First-principles data

- NHN* → NH* + N* on Rh(211): rev-vdW-DF2 (remark: this method missed its lab check) activation barrier relative to the adsorbed reactant 0.48 eV
- the reaction SiHN(CH3)2* → SiN(CH3)2* + H* on Mo(321): r²SCAN+rVV10//rev-vdW-DF2 (remark: the same calculation in rev-vdW-DF2 missed its lab check) activation barrier relative to the adsorbed reactant 0.08 eV
- reaction Ru(CH2CHCH2)2(cod)* → Ru(CH2CHCH2)(CH2CCH2)(cod)* + H* on Ru(0001), cod: 1,5-cyclooctadiene: r²SCAN+rVV10//rev-vdW-DF2 (remark: the same calculation in rev-vdW-DF2 missed its lab check; it probably has a faster way to split) activation barrier relative to the adsorbed reactant 0.32 eV, transition-state level on the energy profile, with the gas-phase reactant as zero -1.56 eV
- HCN* → CH* + N* on Ir(111) precovered with 3.9 C/nm², simulation cell of 1.03 nm² in the surface plane: optB88-vdW//rev-vdW-DF2 (remark: the same calculation in rev-vdW-DF2 missed its lab check on clean surfaces' barriers; the barrier may be too high, as the path starts above the reactants' lowest state; the layer rearranges into a higher form than its reference, and a lower one may exist; the search may have missed a lower arrangement of the layer) activation barrier relative to the adsorbed reactant 1.65 eV, E$_{a}$ of the reverse step, with the products adsorbed apart as the reference 1.75 eV, transition-state level on the energy profile, with the gas-phase reactant as zero 0.64 eV, transition-state energy relative to that on the clean surface, both referenced to the gas phase 0.99 eV
- MoO(OH)Cl* → MoO(OH)* + Cl* on the Mo/N-terminated β-Mo$_{2}$N(001) surface: RPBE//rev-vdW-DF2 activation barrier relative to the adsorbed reactant 0.12 eV
- the reaction MoOI4* → MoOI3* + I* on Si-terminated hexagonal MoSi2(10-11): RPBE//rev-vdW-DF2 (remark: the saddle has no imaginary mode on a rigid slab; the saddle is mainly another motion than the bond's breaking; further bonds break past the saddle) activation barrier relative to the adsorbed reactant 0.16 eV, transition-state level on the energy profile, with the gas-phase reactant as zero -1.66 eV
- H-elimination step cyclo[CH$_{2}$CHCHCHCHCHCHCH]* → cyclo[CHCHCHCHCHCHCHCH]* + H* on an Cu(111) slab: RPBE//rev-vdW-DF2 activation barrier relative to the adsorbed reactant 0.71 eV
- CHC* decomposition to C2* + H* on the Si termination of C49-TiSi$_{2}$(021) in the a < c < b cell setting: optB88-vdW//rev-vdW-DF2 (remark: the same calculation in rev-vdW-DF2 missed its lab check) activation barrier relative to the adsorbed reactant 1.29 eV